DFT results

crystal, symmetry, case, functional, remark, result
trigonal Ag2 As1 I1 Pb1, P3m1, -, PBE+D3, -, electron band mass 0.13 m_0
tetragonal Ga1 O8 P2 Sc1, P-4, under biaxial strain of +1% in the (001) plane, DFT (PBE), doubtful, directionally averaged hole effective mass (harmonic mean) 5.334 m_0
orthorhombic SZO, Imma, strained +3.6% in shear between [010] and [001], DFT (PBEsol), -, mean nearest-neighbour distance 2.163 Å; minimum first-shell coordination distance d_min of Zr 2.083 Å; maximum distance from Zr to its first-shell neighbors 2.098 Å
Sc2InAlN4, Pmmm, -0.75% biaxial strain in the (001) plane, DFT (PBEsol), -, computed E_g (direct) 0.742 eV
trigonal As1 Bi5 Se3 Te3, P3m1, -, GFN1-xTB (tight binding), -, volume 27.6 Å3/atom
orthorhombic aluminium niobate, Cmmm, -, DFT (PBE), without LO-TO splitting, ω_max(Γ) 799 cm-1
tetragonal tantalum dioxyfluoride, P4_2/mmc, under biaxial strain of -3% in the (001) plane, DFT (PBE), -, relative change in the (001) interplanar spacing 0.351 %
orthorhombic Hf1 O8 Ti3, Cmmm, under biaxial strain of +4.5% in the (010) plane, PBE+U, -, directionally averaged hole effective mass (harmonic mean) 2.216 m_0
orthorhombic tungsten trisulphide, Imma, -, DFT (PBEsol), -, maximum distance from W to its first-shell neighbors 2.353 Å
AgSi2, I4/mcm, on the lattice of CuSi2, r2SCAN meta-GGA, -, density of states within about 0.2 eV of the Fermi energy 0.411 states/eV per atom
orthorhombic Hg9 La11 Ni4, Cmmm, -, DFT (PBE), -, net spin moment 0.00 μB per atom
hexagonal Li1 Na1 O2, P6_3/mmc, -, DFT (PBEsol), -, minimum optical phonon frequency ω_min at the Γ point (imaginary modes negative) 72.04 cm-1